Task: estimate the HSE06 hybrid DFT result for an O vacancy with added 2 H near the interface of amorphous HfO2 on amorphous SiO2 (model 2) (1.0 Å into the amorphous HfO2 from interface 1) (remark: one site in one model; a lower structure may be missing; the passivant doesn't stay bonded at the defect; a nearby site is lower; a lower state of another sort isn't counted; not checked against measurements).
Answer: binding energy relative to 2 separated H interstitials 5.0 Å deep in amorphous HfO2 (positive for binding), with the Fermi level at the a-HfO2 VBM -0.77 eV and energy gained by binding 2 separate interstitial H atoms from 5.0 Å into a-HfO2 (positive if bound), EF at the middle of the a-HfO2 band gap -0.77 eV